Computed values

At the r²SCAN level, a Co dopant on a Mo site in trimolybdenum silicide (Mo₃Si) (Pm-3n, cubic) (remark: not checked against measurements; it's magnetic in only some functionals) shows an E_f − E_f,min for Co sites, Mo-rich limit bounded by zero native defect formation energy of 2.05 eV, an E_f − E_f,min for Co sites, Si-rich limit bounded by zero native defect formation energy of 0.00 eV and a formation energy relative to the most stable Co site, at the midpoint of the chemical potential range of 0.10 eV. At the PBE0-D3(BJ)//ωB97X-D3(BJ) level, the gas-phase reaction HN(CH3)2 + Si(OH)3(Si(OH)3) → SiH(OH)3 + Si(OH)3(N(CH3)2) (second reactant: a molecular model of an oxygen vacancy, which is an Si-Si bond; surface modeled: silica) (remark: not checked against measurements) shows an enthalpy of the singlet transition state for step 1 of 2 relative to the separated reactants at 298 K of 51.4 kJ mol⁻¹. At the ωB97M-V//ωB97X-D3(BJ) level, gaseous (CH3)2SiCH2Si(CH3)3 (remark: not checked against measurements) shows an adiabatic ionization potential with rearrangement of the cation of 5.54 eV. At the ωB97M-V//ωB97X-D3(BJ) level, the gas-phase dissociative ionization e⁻ + SeH(NHMe) → SeH + NHMe⁺ (rearranged) + 2 e⁻ (remark: not checked against measurements) shows a thermochemical threshold Eth(0 K) of 8.10 eV. At the RPBE//rev-vdW-DF2 level, the (001) surface of Pt2Si (I4/mmm) (outer planes as cut: Si/Pt2/Si/Pt2 at depths of 0.0/1.5/3.0/4.5 Å, axes: 4.0 × 4.0 × 6.0 Å) (remark: not checked against measurements) shows a specific surface energy (at mid-range chemical potentials) of 1.5 J/m2. At the r2SCAN+rVV10 level, wurtzite GaN co-doped with Be (8.33% of cation sites) and Ti (8.33% of cation sites) (stress-free, one quasi-random Ga40Be4Ti4N48 cell, single domain) (remark: not checked against measurements) shows an elastic stiffness coefficient c11 (Voigt notation) of 348 GPa, an elastic stiffness coefficient c12 (Voigt notation) of 136 GPa, an elastic stiffness coefficient c13 (Voigt notation) of 105 GPa, an elastic stiffness coefficient c33 (Voigt notation) of 369 GPa and an elastic stiffness coefficient c44 (Voigt notation) of 92 GPa. According to a collision-limit estimate on ωB97M-V//PBE0-D3(BJ) with Lindemann falloff, the gas-phase reaction Al(CH3CH(CH2)CH3)2F → Al(CH3CH(CH2)CH3)F + CH3CH(CH2)CH3 (remark: not checked against measurements) has a log10 of the upper-bound first-order rate constant (s⁻¹) at 300 °C under 100 Pa of N₂ of -10.5. According to ωB97X-D3(BJ), the gas-phase reaction MoF6 + SiH3NHSiH3 → Mo(N(SiH3)2)F5 + HF (second reactant: a molecular model of an imide bridge; surface modeled: silicon nitride) has a distance between the Mo and F atoms of the reacting bond in the first reactant of 1.82 Å, a Mo–F Mayer bond order in the first reactant (reacting bond) of 0.97, a q(Mo) (Hirshfeld, reactant 1) of 1.15 e, a bond distance d(H–N) (reactant 2, reacting bond) of 1.01 Å and a MBO(H–N) for the reacting bond in the second reactant of 0.91. At the ωB97M-V//ωB97X-D3(BJ) level, the gas-phase reaction VO(NH₂)⁻ → VO + NH₂⁻ (remark: not checked against measurements) shows a dissociation energy D_0 of 3.94 eV. At the HSE06 on r2SCAN geometries level, slip along [100] on the (001) plane of calcium fluoride (CaF₂) (Fm-3m, cubic) (between atomic planes 1.36 Å apart) (remark: not checked against measurements) shows a γ_usf with in-plane atomic positions held fixed and relaxation along the plane normal of 894 mJ/m². At the RPBE on r2SCAN+rVV10 geometries level, one Co atom on unsupported monolayer h-BN with one missing B atom (remark: not checked against measurements; assumes that the spin changes freely; leaving the opening costs more) shows a permeation barrier across the sheet, referenced to the landing site of 1.15 eV. At the r2SCAN-D4/SMD//B3LYP-D4 level, aqueous-phase scission of the silicon–nitrogen bond in Si(CH₂SiH₃)(OH)₂-NHSiH₃ (a molecular model for SiCN) by H₃PO₄ (3 further explicit waters, etchant at 1 mol/L, associative path) (remark: this method missed its lab check) shows a reactant-complex free energy at 25 °C, referenced to the free reactants of 10.8 kJ mol⁻¹, a first transition-state free energy referenced to the reactants at infinite separation (silicon–oxygen bond formation, 25 °C) of 35.6 kJ mol⁻¹, a relative Gibbs energy of the intermediate adduct (25 °C, separated reactants taken as zero) of 12.5 kJ mol⁻¹, a ΔG of TS2 vs. separated reactants (Si–N cleavage, 25 °C) of 11.5 kJ mol⁻¹ and a Gibbs energy ΔG of the post-reactive complex relative to the reactants at infinite separation (25 °C) of -45.8 kJ mol⁻¹.